Simulation summary

Formula, Space group, Functional, Remark, Average volume per atom [Å^3/atom]
orthorhombic ZnMg2S2Te, "Cmc21, orthorhombic", HSE12, -, 24.7
monoclinic tin tetrahydride, "C2/c, monoclinic", HSE06+D3, doubtful: two programs disagree under rVV10, 16.6